Simulation summary

compound  symmetry  system  functional  remark  specific surface energy [J/m^2]
(001) SnGe2O6 surface  C2/c  10.6 Å thick film  PBEsol  -  1.34
ZrWC2  P-6m2  (11-20) surface, 4.6 Å film  PBE  doubtful: it includes the strain energy of another functional's geometry  2.50
(100) AuCuSn8 surface  C222  9.7 Å thick film  r2SCAN  doubtful: it includes the strain energy of another functional's geometry  0.50
(11-20) GaAl2Sb3 surface  P3m1  4.4 Å thick film  PET-OMAD-S (machine-learned potential)  -  0.52
(110) TaNbWC3 surface  I4mm  4.4 Å thick film  PBE  doubtful: it includes the strain energy of another functional's geometry  1.38
(010) Ta3CN2 surface  Amm2  13.8 Å thick film  PBE  -  3.03
(10-10) CoFe surface  R-3m  5.7 Å thick film  PBE  doubtful: it includes the strain energy of another functional's geometry  2.34
(001) PtNi3 surface  C2/c  3.7 Å thick film  PBE  -  2.05
(010) wurtzite-derived magnesium germanium nitride surface  -  6.6 Å thick film  PET-OMat-S (machine-learned potential)  -  1.63
ZnS  R3m  (11-20) surface, 5.8 Å film  PET-MAD-S 1.6 (machine-learned potential)  -  0.56
(0001) CaMg2Sb2 surface  P-3m1  7.5 Å thick film  PBEsol  -  0.59
(100) ordered Hf0.5Zr0.5O2 surface  Pmmn  7.1 Å thick film  PBE  -  0.98
(010) ordered Hf0.5Ti0.5Si surface  P2_1/m  5.5 Å thick film  PBE  -  1.88
KAg2AsO4  I-42m  (100) surface, 5.9 Å film  revPBE+D3(BJ)  doubtful: it includes the strain energy of another functional's geometry  0.63
(010) PtZnGa2Al2 surface  R3m  6.3 Å thick film  PBEsol  -  1.16
Te (tellurium)  Cmmm  (100) surface plane, 4.5 Å thick film  PET-OMAD-S (machine-learned potential)  -  0.50